Computed values

hexagonal NiCa₆Sb₂(101̄0) (space group P6̄2m), 14.2 Å slab by DFT-HSE06 => workfunction 2.8 eV
monoclinic Y₃Te₂S₂(001) (space group C2/m), 21.5 Å slab by DFT-HSE06 => density of states N(E) averaged over approximately E_F ± 0.2 eV 0.236 states/eV per atom
Ta3Nb3Co4Cu2 (space group I4/mmm) by DFT-PBEsol => mean atomic volume 14 Å^3/atom
monoclinic Sn₂Au₄SrBa₃ (space group C2) by DFT-PBEsol => density of states N(E) averaged over approximately E_F ± 0.4 eV 0.422 states/eV per atom, energy of mixing ΔE_mix (reference states: Ba₂Au₂Sn and Sr₂Au₂Sn, both in space group Immm) 5.397 meV atom⁻¹